First-principles data

We ran PBEsol ΔSCF on r²SCAN+rVV10 geometries on a surface Ru atom (bonded to 9 Ru, and to F of the adsorbate; 1.2 Å below the adsorbate-free surface's top heavy atom; one of 2 alike) beside intact adsorbed TiF4 on Ru(0001), with a quarter layer of O in hcp hollows (2×2) (coverage 0.99 per nm²) (remark: its lab check passed, but had no case like this; a bond of the surface opens) and found that its Ru 3d5/2 BE (vs. EF, one-point calibration to experiment) is 279.82 eV and its Ru 3d5/2 BE shift from the substrate signal is -0.18 eV.